compound & system & method & remark & result \\
\hline
α-cristobalite SiO2(101) with 4.9 NH2 per nm² & reaction N-H* + BCl3 → N-BCl2* + HCl (first ligand exchange), 1.63 nm² cell & HSE06-D3(BJ)//r2SCAN+rVV10 & the surface is metastable, as it has a lower form & calculated thin-slab band gap including surface states before the reaction 6.05 eV; energy of the slab's highest occupied state with respect to vacuum prior to reaction -6.70 eV; vacuum-referenced LUMO level of the slab prior to the reaction -0.64 eV; calculated E$_{gap}$ (thin slab, incl. surface states, after reaction, any gas product removed) 5.88 eV; highest occupied level of the slab relative to the vacuum level after the reaction and removal of any gaseous product -6.91 eV; E$_{LUMO}$ − E$_{vac}$ of the slab after reaction, with any gaseous byproduct removed -1.03 eV \\
gaseous ZnH(NHtBu) & name: (tert-butylamido)hydridozinc & binary-encounter-Bethe (BEB) theory on G0W0 levels//ωB97X-D3(BJ) & not checked against measurements & k$_{ion}$ (Maxwellian electrons, k$_{BT}$ = 2 eV) 4.9e-16 m³/s; k$_{ion}$ (Maxwellian electrons, k$_{BT}$ = 3 eV) 3.6e-15 m³/s; k$_{ion}$ (Maxwellian electrons, k$_{BT}$ = 5 eV) 2.3e-14 m³/s; k$_{ion}$ (Maxwellian electrons, k$_{BT}$ = 10 eV) 1.2e-13 m³/s \\
amorphous In-Zn oxide (In:Zn = 1:1) & 13 non-hydroxyl O atoms (those within 4 Å of the defect) at interstitial H (charge -1; as a hydroxyl; nearest metals In at 2.6 Å, Zn at 2.6 Å, In at 2.6 Å, In at 2.9 Å and Zn at 2.9 Å) & r²SCAN & not checked against measurements; a learned potential made the glass; metals trap two of the electrons, and in HSE06 such forms are almost never as stable as charge +1; includes a lasting rearrangement of the glass; without the cell's charged background, about 0.2 eV higher per unit of positive charge & mean O 1s binding energy shift in the initial-state approximation, relative to the same atoms without the defect 0.03 eV \\
CH$_3$O on CH$_2$CHCH$_2$-precovered Ru(0001) (2.9 CH$_2$CHCH$_2$/nm²) & 1.02 nm² surface supercell & RPBE//rev-vdW-DF2 & the same calculation in rev-vdW-DF2 missed its lab check on clean surfaces & formation energy referenced to gas-phase CH$_4$, H$_2$O and H$_2$ 1.52 eV; ΔE$_{ads}$ relative to the clean surface (positive = weaker adsorption) 0.34 eV \\
dimerized Si(100) (2×1) with a single Br chemisorbed on every dimer atom & one impact of a neutral 25 eV Br atom, incident at 0° to the surface normal, trajectory 0.93 Å from Br (height 2.1 Å above the top) and 0.70 Å from a top-level Si, 0 K slab, depth zero at the host's highest atom and increasing inward & r2SCAN molecular dynamics & one trajectory, not a mean & kinetic energy of the target slab 1.2 fs into the simulation 0.00 eV; kinetic energy of the target slab 9.2 fs into the simulation 0.00 eV; kinetic energy of the target slab 17.3 fs into the simulation 0.00 eV; kinetic energy of the target slab 25.4 fs into the simulation 0.02 eV; kinetic energy of the target slab 34.1 fs into the simulation 1.14 eV; kinetic energy of the target slab 37 fs into the simulation 3.26 eV \\
single Ti atom adsorbed on Rh(111) & - & r2SCAN+rVV10 & this method missed its lab check on metal adatoms; the slab's magnetism may be an artefact & adatom adsorption energy, E$_{ads}$ = E(slab+atom) − E(slab) − E(atom) -6.196 eV \\
orthorhombic Pmc2₁ MgZnO$_2$ with In at 2.6×10²¹ cm⁻³ on 12.5% of Mg sites & ordered-alloy model without spin-orbit coupling, periodic arrangement of neutral dopant atoms, undoped bulk r2SCAN cell dimensions & TASK on r2SCAN geometries & not checked against measurements & Bloch character of the unfolded band at the Fermi energy 60 %; contribution of indium orbitals to the band on the Fermi surface (FS) 26 %; projected weight of the undoped band on the atom to be replaced, at the Fermi surface 0.8 % \\
bare Pt(111) & Mo atom (in Cl3MoO; bonded to O and 3 Cl, and to Pt of the surface) of the adsorbed product of the step MoOCl4 → MoOCl3* + Cl*, coverage 0.94 per nm² & r2SCAN ΔSCF on r2SCAN+rVV10 geometries & not checked against measurements; the program warned about the relaxation's electronic state; the product may have lower forms; about the mean of a spin-split line; less sure for a transition metal in a compound & work-function-corrected Mo 3d5/2 binding-energy shift (φ of the adsorbate-free surface added) relative to Mo coordinated by O and 4 Cl in the free MoOCl$_4$ molecule -4.92 eV; initial-state part of the Mo 3d5/2 shift (relative to Mo bonded to O and 4 Cl in gaseous MoOCl4, after adding the adsorbate-free surface's work function) -1.88 eV; final-state (screening) part of the Mo 3d5/2 shift (relative to Mo bonded to O and 4 Cl in gaseous MoOCl4, after adding the adsorbate-free surface's work function) -3.04 eV \\